Ca4AgAuN [Cmcm] / DFT-r2SCAN / colour CIELAB (L*) 74 / colour CIELAB (a*) -15 / colour CIELAB (b*) 28 / colour CIELAB (C*) 31